crystal & symmetry & case & method & remark & formation enthalpy [eV] \\
\hline
Mo$_{2}$IrRh & Pmm2 & neutral molybdenum-on-rhodium antisite defect, relative to the pure elements, supercell of 32 atoms & r2SCAN & - & 1.55 \\
Ba$_{4}$BiI$_{5}$ & Immm & neutral barium vacancy (6-fold site), relative to the pure elements, supercell of 30 atoms & r2SCAN & - & 4.17 \\
In$_{3}$Ga$_{2}$N$_{5}$ & Imm2 & neutral indium vacancy (site 2 of 2), relative to the pure elements, supercell of 30 atoms & HSE06 & - & 6.00 \\
ScRu$_{2}$P$_{2}$ & I4/mmm & neutral argon interstitial defect, relative to the pure elements, supercell of 25 atoms & optB86b-vdW & doubtful: it includes the strain energy of another functional's geometry & 8.56 \\
SrLaCuSe$_{3}$ & P-1 & neutral copper-on-selenium antisite defect (3-fold site), relative to the pure elements, supercell of 36 atoms & PBEsol & doubtful: it relaxed to a cell whose proportions differ from the given one's by over 8% & 3.69 \\
LaAlGeO5 & C2/c & neutral Al vacancy, 48-atom cell, from the pure elements & MACE-MPA-0+D3(BJ) (machine-learned potential) & - & 10.87 \\
SnSi7Ge8 & Amm2 & neutral Si vacancy (site 3 of 4), 48-atom cell, from the pure elements & r²SCAN+SOC & doubtful: it includes the strain energy of another functional's geometry & 3.17 \\
Ba$_{2}$S & P4/nmm & neutral interstitial barium, in the sulfur-rich limit, using a cell of 24 atoms & HSE06 & doubtful: it includes the strain energy of another functional's geometry & 4.48 \\